a Si dangling bond (backed by two O and one Si) near the interface of SiO2 on Si(110), 1.4 Å into the amorphous SiO2 from interface 1, total charge 0, reaction: Si• + H2 → Si-H + H by HSE (remark: one path at one site in one model; this method missed its lab check) -> reaction energy from separated reactants to separated products 0.72 eV
near-interface N dangling bond back-bonded to two Si for Si3N4 on polar GaN faces, 5.5 Å into the amorphous Si3N4 from interface 1, the Ga face, (0001), of GaN against Si3N4, total charge 0, reaction: N• + H2 → N-H + H by r²SCAN (remark: one path at one site in one model; not checked against measurements) -> reaction energy from separated reactants to separated products 0.03 eV
a Si dangling bond (backed by three C) near the interface of SiO2 on the polar faces of 4H-SiC, 0.8 Å into the 4H-SiC from interface 1, the Si face, (0001), of 4H-SiC against SiO2, total charge 0, reaction: Si• + HF → Si-F + H by r2SCAN+rVV10 (remark: one path at one site in one model; not checked against measurements) -> reaction energy from separated reactants to separated products -0.16 eV
dangling bond on a Si atom back-bonded to two Si atoms and one O atom near the HfO2/SiO2/Si(001) interface (model 2), 0.5 Å into the Si from interface 1, the upper (001) face of Si against SiO2, total charge 0, reaction: Si• + HF → Si-F + H by r²SCAN (remark: one path at one site in one model; not checked against measurements) -> reaction energy from separated reactants to separated products -0.34 eV